DFT results

| compound | system | theory | remark | result |
|---|---|---|---|---|
| wurtzite GaN with Sc on 12.5% of the cation sites | stress-free, one quasi-random Ga42Sc6N48 cell, uniform polarization reversal through the layered hexagonal structure | DFT-LDA | not checked against measurements | polarization reversal barrier 363.3 meV per formula unit; energy of the switched state relative to the initial state, with the dopant sites unchanged 0.7 meV per formula unit |
| Y-substituted wurtzite Al0.75Sc0.25N (16.7% cation-site substitution) | (0001) film under -1% biaxial strain, one quasirandom Al28Sc12Y8N48 supercell, lowest of the unconstrained polarization-reversal paths found, 48 f.u. reversed | DFT (PBEsol) | not checked against measurements | polarization reversal barrier 52.9 meV per formula unit |
| HfO2:Zr (Pca2₁, Zr on 25% of cation sites) | zero pressure, single Hf24Zr8O64 SQS realization, uniform (no nucleation or domain walls) switching via Pbcm with through-plane O displacement past the cations | r2SCAN+rVV10 | not checked against measurements | polarization reversal barrier 157.8 meV per formula unit; energy of the switched state relative to the initial state, with the dopant sites unchanged 0.0 meV per formula unit; P_s along c (ΔP/2) 67.8 μC cm⁻² |
| wurtzite GaN with Mg on 12.5% of the cation sites and Hf on 12.5% of the cation sites | stress-free, one quasi-random Ga36Mg6Hf6N48 cell, lowest unconstrained path found for polarization reversal in 48 formula units | DFT-LDA | not checked against measurements | polarization reversal barrier 88.2 meV per formula unit |
| polar Pca2₁ phase of ZrO2 with 3.12 cat.% Sr and compensating vacancies on 1.56% of O sites | (001) thin film, in-plane biaxial strain -1%, one Zr31SrO63 quasirandom supercell, homogeneous ferroelectric switching along the polar/spacer layer-exchange path | HSE06 on r2SCAN+rVV10 geometries | not checked against measurements | polarization reversal barrier 45.5 meV per formula unit |
| yttrium- and silicon-doped Pca2_1 ZrO2 with the two dopants on 6.25% and 3.12% of the cation sites respectively and 1.56% of the O sites vacant for charge compensation | stress-free, single Zr29Y2SiO63 special quasirandom structure, lowest-barrier path found without constraints for polarization reversal in 32 formula units | DFT (PBEsol) | not checked against measurements; its saddle is one of uniform reversal | polarization reversal barrier 33.9 meV per formula unit |
| La-substituted wurtzite Al0.75Sc0.25N (8.33% cation-site substitution) | ε = +2% (biaxial), (0001) film, Al32Sc12La4N48 SQS supercell, collective wurtzite-to-wurtzite inversion via the layered-hexagonal geometry | HSE06 on r2SCAN+rVV10 geometries | not checked against measurements | polarization reversal barrier 223.8 meV per formula unit |
| polar Pca2₁ phase of ZrO2 with 12.5 cat.% Cr and compensating vacancies on 3.12% of O sites | no applied stress, one quasirandom Zr28Cr4O62 supercell, single-domain homogeneous reversal by way of the T phase (P4_2/nmc) | DFT-LDA | not checked against measurements; the tetragonal structure is distorted | polarization reversal barrier 84.7 meV per formula unit; energy of the switched state relative to the initial state, with the dopant sites unchanged 44.3 meV per formula unit; P_s along c (ΔP/2) 41.6 μC cm⁻² |